With DFT (r2SCAN), we obtain for RuIrF6 [R-3] an average ruthenium spin moment with its induced spin polarisation included of 1 Bohr magnetons. With DFT (r2SCAN), we obtain for NaLiMnSe2 [P3m1] an average manganese spin moment with its induced spin polarisation included of 4.9 Bohr magnetons. With r²SCAN+U+rVV10, we obtain for CuC2O4·3H2O [Pcca] an average copper spin moment with its induced spin polarisation included of 1 Bohr magnetons. Calculations on BaAlF6 [R-3m] with DFT (r2SCAN) yield an average fluorine spin moment with its induced spin polarisation included of 0.17 Bohr magnetons. With DFT (r2SCAN), we obtain for Sr3Fe2IrO9 [P-3m1] an average iron spin moment with its induced spin polarisation included of 4.61 Bohr magnetons and an average iridium spin moment with its induced spin polarisation included of 3.04 Bohr magnetons. Calculations on K3AgMn2Cl9 [P-3m1] with DFT (r2SCAN) yield an average manganese spin moment with its induced spin polarisation included of 4.49 Bohr magnetons. Calculations on Ca2CoAgN [P4/mmm] with DFT (r2SCAN) yield an average cobalt spin moment with its induced spin polarisation included of 0.67 Bohr magnetons. Calculations on Rb2WF6 [P-3m1] with r²SCAN+U yield an average tungsten spin moment with its induced spin polarisation included of 2 Bohr magnetons. With r²SCAN+U, we obtain for Rb2NiPd2O6 [C2/m] an average nickel spin moment with its induced spin polarisation included of 2 Bohr magnetons. Calculations on NiSeO4 [C2/c] with r²SCAN+U yield an average nickel spin moment with its induced spin polarisation included of 2 Bohr magnetons. Calculations on Gd2HfO5 [C2/c] with DFT (r2SCAN) yield an average gadolinium spin moment with its induced spin polarisation included of 7 Bohr magnetons. With r²SCAN+U, we obtain for EuGdAuTe3 [P2_1/m] an average europium spin moment with its induced spin polarisation included of 6.97 Bohr magnetons and an average gadolinium spin moment with its induced spin polarisation included of 6.98 Bohr magnetons. With r²SCAN+rVV10, we obtain for Ag2ReBr6 [R-3] an average rhenium spin moment with its induced spin polarisation included of 3 Bohr magnetons. Calculations on Ba2ScWO6 [R-3m] with r²SCAN+U yield an average tungsten spin moment with its induced spin polarisation included of 1 Bohr magnetons. Calculations on MnGeO4 [Cmmm] with r²SCAN+U yield an average manganese spin moment with its induced spin polarisation included of 3 Bohr magnetons. Calculations on Mn(PF6)2 [P-1] with r²SCAN+U+rVV10 yield an average manganese spin moment with its induced spin polarisation included of 5 Bohr magnetons.